Computed values

Sc-Co-Al compound Sc12Co6Al (Im-3) by r²SCAN => calculated density 4.25 g/cm³, decomposition energy (negative if stable) 55 meV/atom, energy of cohesion 4.42 eV per atom, N(E_F) 0.68 per eV per atom